DFT results

five-coordinate site of α-AlF3(01-12), reaction Al* + F* + Hhfac(g) → Al(hfac)* + HF(g) at a top Al atom (originally bonded to 5 F), 1.92 nm² surface cell
functional: r2SCAN+rVV10
remark: not checked against measurements
reaction energy of the ligand's uptake: -1.25 eV

Os (P63/mmc), free-standing 0.55 nm diameter [10-10] nanowire, 8 atoms per repeat
functional: RPBE on rescaled r2SCAN geometries
remark: functionals differ widely on its moments; its moments gain little, and may vanish with more k-points
density of states at the Fermi level: 1.03 states/(eV atom)